Calculated properties

Crystal; Method; Remark; Electronic dielectric constant; Static dielectric constant
amorphous 88TiO2–12MgO (mol%); r²SCAN+rVV10; a learned potential made the glass; 5.41; 29.0
amorphous 73.8GeO2–2.6La2O3–23.6TeO2 (mol%); r²SCAN+rVV10; a learned potential made the glass; 3.33; 9.84
amorphous 54La2O3–24Y2O3–22Al2O3 (mol%); r²SCAN+rVV10; a learned potential made the glass; 3.92; 21.1
amorphous 38.5Y2O3–25.4Al2O3–36.1HfO2 (mol%); r²SCAN+rVV10; a learned potential made the glass; 3.67; 16.6
amorphous Hf76Al19Nb5 oxide; r²SCAN+rVV10; a learned potential made the glass; 4.19; 18.0
amorphous 74ZnO–15MgO–11ZrO2 (mol%); r²SCAN+rVV10; a learned potential made the glass; 3.99; 13.5
a-Sb27Ge20Se53; r²SCAN+rVV10; a learned potential made the glass; 11.2; 23.6
amorphous 62SiO2–38CaO (mol%); r²SCAN+rVV10; a learned potential made the glass; 2.56; 7.49
a-Hf0.64Lu0.36O0.728N0.728; r²SCAN+rVV10; a learned potential made the glass; 5.74; 23.8
amorphous 54SiO2–25.5Al2O3–20.4La2O3 (mol%); r²SCAN+rVV10; a learned potential made the glass; 2.99; 10.8
a-Sn13Se87; r²SCAN+rVV10; a learned potential made the glass; 7.89; 10.9
amorphous Hf31Zr29La21Nb19 oxide; r²SCAN+rVV10; a learned potential made the glass; 4.47; 23.5
amorphous Si65Ba35 oxynitride with 55% N; r²SCAN+rVV10; a learned potential made the glass; 3.51; 11.8
a-Ge46S40Te14; r²SCAN+rVV10; a learned potential made the glass; 11.2; 22.5
amorphous 69SnO2–16WO3–15ZnO (mol%); r²SCAN+rVV10; a learned potential made the glass; 4.09; 14.0
a-As31Se69; r²SCAN+rVV10; a learned potential made the glass; 8.29; 11.7